{"compound": "Fe5CoRh2", "space_group": "#123", "method": "MACE-MPA-0 (machine-learned potential)", "polycrystalline shear modulus in the Voigt-Reuss-Hill approximation [GPa]": 85.89, "Young's modulus (Voigt–Reuss–Hill average) [GPa]": 226.0, "highest zone-center phonon frequency of the computed cell [cm^-1]": 277.3, "E − E(I4/mmm ordering) [meV per atom]": -5.853, "νH": 0.316, "vL (polycrystal) [km s⁻¹]": 6.001}
{"compound": "Cs2CdSnTeSe3", "space_group": "Cm", "method": "r²SCAN", "theoretical band gap [eV]": 1.97}
{"compound": "Ba2Pt2Pd2P3", "space_group": "#119", "method": "rev-vdW-DF2", "mean atomic volume [Å³/atom]": 20.2}
{"compound": "CoRhNi10", "space_group": "#139", "system": "shear strain of +1.5% between the [001] and [110] directions", "method": "r²SCAN", "net spin moment [Bohr magnetons per atom]": 0.87}
{"compound": "Cd3Hg3SSe5", "space_group": "#156", "method": "PET-OMat-S+D3(BJ) (machine-learned potential)", "heat of formation [eV per atom]": -0.36}
{"compound": "KInI3", "space_group": "#146", "method": "WC", "heat of formation [eV per atom]": -1.16}
{"compound": "MgAuZn2Ge", "space_group": "I4mm", "method": "PET-OMat-S (machine-learned potential)", "remark": "without LO-TO splitting", "highest-frequency Γ mode without LO–TO splitting [cm^-1]": 232}
{"compound": "Sn3Hg3Se2Te4", "space_group": "C2/m", "system": "C2/m order with 50% unlike pairs", "method": "PET-OMAD-S (machine-learned potential)", "Debye temperature derived from elastic moduli [K]": 146.5}
{"compound": "ordered SrPdSi0.5Ge2.5", "space_group": "#38", "method": "MACE-MPA-0 (machine-learned potential)", "mean atomic volume [Å³/atom]": 20.9}
{"compound": "Mg3Nb6O11", "space_group": "#164", "system": "under biaxial strain of -2.25% in the (0001) plane, other dimensions fixed", "method": "HSE", "theoretical lowest direct band-gap energy E_dir [eV]": 1.686, "energy difference ΔE with respect to the unstrained lattice [meV per atom]": 19.77, "mean in-plane stress σ∥ (positive = tensile) [GPa]": -12.14}
{"compound": "Ti4W5", "space_group": "#139", "system": "ε_[100] = +2.4%, uniaxial", "method": "r²SCAN", "D(E) averaged from about 0.2 eV below to about 0.2 eV above EF [states/eV per atom]": 1.155, "energy difference ΔE with respect to the unstrained lattice [meV per atom]": 5.093, "applied uniaxial stress (σ > 0 for tension) [GPa]": 4.399}
{"compound": "Hf2VSe3Te3", "space_group": "P3m1", "system": "on the lattice of Hf2TaSe3Te3", "method": "HSE", "theoretical band gap [eV]": 0.00}